## Ge2Sc2SeTe4 (space group Cm), (010) face, film thickness 11.5 Å
rSCAN results
EA: 3.84 eV

## beta-GaS (space group P63/mmc), nanosheet, 2-layer
PBE+D3(BJ) results
average nearest-neighbor distance: 2.342 angstrom
vertical distance between the top and bottom atoms: 12.37 angstrom
average layer-to-layer distance: 7.731 angstrom